DFT results

* perovskite BaZrO₃ with 1 Mg and 1 W both substituting for Zr per 8 formula units, minimum-energy configuration among those examined, no residual stress, sp. gr. C2/m: r2SCAN+rVV10 (remark: not checked against measurements; its symmetry isn't settled) mean bond length of Mg 2.122 Å, shortest bond of Mg 2.080 Å, effective coordination number of Mg 5.6, largest displacement of Mg from its ideal site 0.00 Å, largest displacement of O from its ideal site 0.20 Å
* cell of 16 MgO formula units in the NaCl structure with 8 Be substituting for Mg, minimum-energy configuration among those examined, no residual stress, sp. gr. I41/a: r2SCAN+rVV10 (remark: not checked against measurements; the rock-salt cell is probably only metastable; the rock-salt cell is far from its ideal form) mean bond length of Mg 2.020 Å, shortest bond of Mg 1.960 Å, effective coordination number of Mg 4.7, largest displacement of Mg from its ideal site 0.55 Å, mean bond length of Be 1.653 Å, shortest bond of Be 1.606 Å
* cell of 16 SrO formula units in the NaCl structure with 2 Mg substituting for Sr, Cm (No. 8), one SQS, σij = 0: r2SCAN+rVV10 (remark: not checked against measurements) mean bond length of Mg 2.140 Å, shortest bond of Mg 2.048 Å, effective coordination number of Mg 3.6, largest displacement of Mg from its ideal site 0.52 Å, mean bond length of Sr 2.544 Å, shortest bond of Sr 2.468 Å